DFT results

Ti6NiAs2 (space group P-62m)
functional: HISS
density of states N(E) averaged over approximately E_F ± 0.2 eV: 0.540 states/eV per atom

NiAs-type niobium monosulfide, pressure: 7.5 GPa
functional: HSE06
density of states N(E) averaged over approximately E_F ± 0.2 eV: 0.521 states/eV per atom
avg. Fermi velocity v_F: 6.746 10⁵ m/s

Cd3SeTe2 (space group P-3m1)
functional: vdW-DF-C09
density of states N(E) averaged over approximately E_F ± 0.2 eV: 0.393 states/eV per atom

NbRu2Al3 (space group P4/mmm)
functional: HSE06
density of states N(E) averaged over approximately E_F ± 0.2 eV: 0.328 states/eV per atom

RhAgNiAl5 (space group P3m1)
functional: SCAN
density of states N(E) averaged over approximately E_F ± 0.2 eV: 0.231 states/eV per atom

Co2Ga2Se5 (space group P-3m1), pressure: 1.5 GPa
functional: r2SCAN+rVV10
remark: doubtful
density of states N(E) averaged over approximately E_F ± 0.2 eV: 0.201 states/eV per atom

titanium tritelluride (TiTe3) (space group P4/mmm), (110) plane strained biaxially by +2%, remaining dimensions unchanged
functional: SCAN+rVV10
density of states N(E) averaged over approximately E_F ± 0.2 eV: 0.484 states/eV per atom
avg. Fermi velocity v_F: 7.998 10⁵ m/s
electron spin polarization in an energy window around E_F: 45.61 %
maximum spin magnetic moment on a single atom: 1.657 Bohr magnetons
E(ε) − E(0): 11.07 meV per atom
mean in-plane stress (negative in compression): 2.962 GPa

Co2Au2InSb (space group P-6m2)
functional: r²SCAN
density of states N(E) averaged over approximately E_F ± 0.2 eV: 0.778 states/eV per atom
electron spin polarization in an energy window around E_F: -70.94 %
maximum spin magnetic moment on a single atom: 1.051 Bohr magnetons

LuCo2Ga2 (space group I4/mmm)
functional: r²SCAN
density of states N(E) averaged over approximately E_F ± 0.2 eV: 0.483 states/eV per atom

Ni5CuSb2 (space group R-3m)
functional: WC
density of states N(E) averaged over approximately E_F ± 0.2 eV: 0.584 states/eV per atom

Co4RuNiAl2 (space group Cmmm)
functional: r2SCAN-L
density of states N(E) averaged over approximately E_F ± 0.2 eV: 1.118 states/eV per atom
electron spin polarization in an energy window around E_F: -40.29 %
maximum spin magnetic moment on a single atom: 1.050 Bohr magnetons

Hf5TaGeC3 (space group P3m1)
functional: r2SCAN-L
density of states N(E) averaged over approximately E_F ± 0.2 eV: 0.471 states/eV per atom

MgVCo4Ga2 (space group P4/mmm)
functional: AM05
density of states N(E) averaged over approximately E_F ± 0.2 eV: 0.962 states/eV per atom
electron spin polarization in an energy window around E_F: 17.96 %
maximum spin magnetic moment on a single atom: 0.118 Bohr magnetons

Y3Hg4Al2 (space group C2/m), keeping the Y3Zn4Al2 lattice
functional: HISS
density of states N(E) averaged over approximately E_F ± 0.2 eV: 0.367 states/eV per atom

WPt4Ni3 (space group I4/mmm)
functional: r²SCAN
remark: doubtful: the average over energy may be far from the value at the Fermi level itself, and can even change the other way
density of states N(E) averaged over approximately E_F ± 0.2 eV: 1.083 states/eV per atom

MoPt3Co2 (space group P-6m2)
functional: r²SCAN
density of states N(E) averaged over approximately E_F ± 0.2 eV: 0.956 states/eV per atom
electron spin polarization in an energy window around E_F: -37.67 %
maximum spin magnetic moment on a single atom: 2.136 Bohr magnetons